ruthenium metal, substitutional Pt dopant (PtRu), substitution level 1/36 by PBE -> substitution energy 0.0 eV
trigonal GeSc2Sb2Te7 (P3m1), As replacing Te (AsTe) (site 3 of 7), substitution level 1/21 by PET-OMAD-S (machine-learned potential) (remark: doubtful: it includes the strain energy of another functional's geometry) -> substitution energy 1.2 eV
B2 AlSc (Pm-3m), Hf replacing Sc (HfSc), substitution level 1/16 by PET-MAD-S 1.6 (machine-learned potential) -> substitution energy 0.5 eV
triclinic Sn2Zr2S3Se5 (P1), As replacing Se (AsSe) (site 4 of 5), substitution level 1/10 by PET-MAD-S 1.6+D3(BJ) (machine-learned potential) -> substitution energy 1.8 eV
rhombohedral zinc tin arsenide (R3m), Te replacing As (TeAs) (next to 1 Sn and 3 Zn), substitution level 1/14 by PBEsol -> substitution energy 0.0 eV
tetragonal Pd2LaGe2 (I4/mmm), Ba replacing La (BaLa), substitution level 1/5 by PBE -> substitution energy 1.2 eV
PtAu (P4/mmm), Zn substituting for Au (next to 8 Au and 4 Pt), 1 in 12 by PET-OMat-S (machine-learned potential) -> substitution energy -0.9 eV
monoclinic PtK2S2 (C2/m), Fe replacing Pt (FePt), substitution level 1/7 by PBE (remark: doubtful: it includes the strain energy of another functional's geometry) -> substitution energy 0.9 eV